Simulation summary

alpha-beryllia, H interstitial, charge -1, atom: Be with 1 H at 1.43 Å and 4 O at 1.68 to 1.85 Å, 1.4 Å from the defect by PBEsol ΔSCF on r2SCAN geometries (remark: such values missed their lab check, which had only other elements) => Be 1s core-level shift relative to the perfect crystal -0.90 eV